First-principles data

When a free-standing 2D crystal of Cl$_{2}$Co is calculated with HSE06, the electron affinity χ is 4.41 eV.